| Formula | Space group | System | Functional | Remark | Mean electron effective mass [m_e] |
|---|---|---|---|---|---|
| triclinic C9H6AuClN3PS3 | P-1 | - | rVV10 | doubtful | 4.63 |
| Cs2SrTe2O8 | R-3m | - | DFT (PBEsol) | - | 0.46 |
| C7H5IO2 | P21 | at 3 GPa | rMGGAC | doubtful | 3.51 |
| cubic Co4YNaO8 | F-43m | -3% (001) biaxial strain | DFT (PBEsol) | - | 1.02 |
| tetragonal Al2Sr3O6 | I4/mmm | -1.2% (100) biaxial strain | r2SCAN meta-GGA | - | 0.63 |
| post-perovskite PtCaO3 | - | - | r2SCAN meta-GGA | - | 1.08 |
| rhombohedral Hg2Cd2MgS5 | R3m | at 6 GPa | DFT (PBEsol) | - | 0.08 |
| tetragonal K2O | P42/mnm | - | r2SCAN meta-GGA | - | 0.42 |
| X2-Y2SiO5 | C2/c | - | DFT (PBEsol) | - | 0.54 |
| triclinic C16H14IN3O2 | P1 | - | vdW-DF-cx | doubtful | 7.78 |
| orthorhombic AcLaBa2O4Cl2 | Amm2 | - | r2SCAN+rVV10 | - | 0.58 |
| triclinic C10H2F4O2S | P-1 | - | HSEsol | - | 1.04 |
| SnBi4S7 | Cm | -1.5% uniaxial strain along [100] | r2SCAN meta-GGA | - | 0.26 |
| triclinic C2H8Cl2N4O2Zn | P-1 | - | rVV10 | - | 0.65 |
| triclinic C4H8N10O8 | P-1 | - | DFT-LDA | doubtful | 4.51 |
| rhombohedral As2S2Se | R3m | +0.5% (0001) biaxial strain | HSE06+D3 | - | 0.19 |